{"formula": "Sr2Pd3P3", "sg": "Immm", "case": "r2SCAN structure, axes a < b < c", "xc": "LAK + Boltzmann transport with a constant mean free path", "remark": "not checked against measurements", "transverse orbital magnetoresistance Δρ/ρ (averaged over three axes, with field times mean free path at 100 T nm) [%]": 4.3, "transverse orbital magnetoresistance Δρ/ρ (averaged over three axes, with field times mean free path at 1000 T nm) [%]": 99, "longitudinal orbital magnetoresistance Δρ/ρ (averaged over three axes, with field times mean free path at 100 T nm) [%]": 1.7, "longitudinal orbital magnetoresistance Δρ/ρ (averaged over three axes, with field times mean free path at 1000 T nm) [%]": 30}